Computed values

[HSE06] L10 VIr [P4/mmm], Ta substituting for V, 1 in 16: ΔE_sub = -0.53 eV
[r²SCAN-L] Ag2ZnAsS4 [#82], point defect Se_As, 1 of 4 replaced (remark: doubtful: it includes the strain energy of another functional's geometry): ΔE_sub = 1.12 eV
[r²SCAN+SOC] HgZn2Te3 [#9], point defect In_Zn (site 2 of 2), 1 of 12 replaced (remark: doubtful: it includes the strain energy of another functional's geometry): ΔE_sub = 1.13 eV
[PBEsol] LiAgCl2 [I-42d], S substituting for Cl, 1 in 16: ΔE_sub = 2.10 eV
[SG4] Pt2NiGa [#123], point defect Zn_Pt, 1 of 16 replaced: ΔE_sub = -0.14 eV
[MS-PBEl] LaCo [#166], point defect Ni_Co, 1 of 14 replaced (remark: doubtful: it includes the strain energy of another functional's geometry): ΔE_sub = -0.48 eV
[PET-OMat-S (machine-learned potential)] MgB7 [#12], point defect Pb_B (site 2 of 5), 1 of 56 replaced: ΔE_sub = 6.41 eV
[AM05] MgCu2SiS4 [Pmn21], Te substituting for Mg, 1 in 4 (remark: doubtful: it includes the strain energy of another functional's geometry): ΔE_sub = 4.37 eV
[BEEF-vdW] FeNiAu2 [#99], point defect Ag_Ni, 1 of 8 replaced (remark: doubtful: it includes the strain energy of another functional's geometry): ΔE_sub = 0.52 eV
[LDA] Ga2Te3 [#109], point defect Si_Ga, 1 of 12 replaced (remark: doubtful: it includes the strain energy of another functional's geometry): ΔE_sub = 1.48 eV
[r2SCAN] hexagonal AgNiO2 [#194], point defect Cd_Ag, 1 of 8 replaced: ΔE_sub = -0.59 eV
[HSE06] Zn3Ga2Se6 [R3], As substituting for Se (site 1 of 4), 1 in 18 (remark: doubtful: it includes the strain energy of another functional's geometry): ΔE_sub = 2.21 eV
[HSE06] Ge11Si [#5], point defect As_Ge (site 1 of 6), 1 of 44 replaced (remark: doubtful): ΔE_sub = 0.84 eV
[BLYP] SrCd2As2 [#164], point defect In_Cd, 1 of 12 replaced (remark: doubtful: it includes the strain energy of another functional's geometry): ΔE_sub = 0.54 eV
[LDA] C15 TaCo2, point defect Sb_Co, 1 of 16 replaced (remark: doubtful: it includes the strain energy of another functional's geometry): ΔE_sub = 0.71 eV
[HSE06] MnGaGe [#129], point defect Al_Ga, 1 of 8 replaced (remark: doubtful): ΔE_sub = -0.06 eV
[LDA] 211 MAX phase Ta2AlC, point defect Cu_Al, 1 of 8 replaced (remark: doubtful: it includes the strain energy of another functional's geometry): ΔE_sub = 1.26 eV
[HSE06] In2Se [#12], point defect Pb_In (next to 4 In and 2 Se), 1 of 16 replaced: ΔE_sub = 0.50 eV
[r2SCAN] Ag2Zn7 [#162], point defect Cd_Ag, 1 of 6 replaced: ΔE_sub = 0.43 eV
[r²SCAN+SOC] SrPd2Ga5 [#71], point defect La_Sr, 1 of 4 replaced (remark: doubtful: it includes the strain energy of another functional's geometry): ΔE_sub = -0.72 eV
[PBEsol] NiF2 [#65], point defect Cu_Ni, 1 of 8 replaced (remark: doubtful: it relaxed to a cell whose proportions differ from the given one's by over 8%): ΔE_sub = 0.60 eV
[PBEsol] rock-salt PbTe [Fm-3m], Gd substituting for Pb, 1 in 16 (remark: doubtful): ΔE_sub = -2.18 eV
[MACE-MPA-0 (machine-learned potential)] Pd3Au8 [#12], point defect Ag_Au (site 3 of 4), 1 of 24 replaced: ΔE_sub = -0.05 eV
[PBEsol] Hf4Zr3C2N5 [Cm], B substituting for C (next to 3 Hf and 3 Zr), 1 in 6: ΔE_sub = 1.04 eV
[r2SCAN] Mg9LaSc2 [#12], point defect Zr_Sc, 1 of 6 replaced: ΔE_sub = 0.51 eV
[HSE06] Sr2B2S5 [P1], K substituting for Sr (8-fold site), 1 in 8: ΔE_sub = 3.64 eV
[SevenNet-l3i5 (machine-learned potential)] Sr3Sn2O7 [#63], point defect H_O (site 1 of 4), 1 of 28 replaced: ΔE_sub = 3.54 eV
[r2SCAN] Ba2Au4ZnGa3 [#21], point defect Pb_Ga (4-fold site), 1 of 9 replaced: ΔE_sub = 0.24 eV
[SCAN+rVV10] tetragonal PbTiO3 [P4mm], Ag substituting for Ti, 1 in 8 (remark: doubtful: it includes the strain energy of another functional's geometry): ΔE_sub = 11.67 eV
[PBEsol] In4Ga3AlN8 [#35], point defect Si_In (site 3 of 3), 1 of 8 replaced: ΔE_sub = -1.87 eV
[r²SCAN+D4+SOC] CsCdInP2 [#12], point defect Si_P (3-fold site), 1 of 12 replaced: ΔE_sub = 2.05 eV
[r2SCAN] HfZr5TiN7 [#8], point defect C_N (site 6 of 7), 1 of 21 replaced: ΔE_sub = 1.37 eV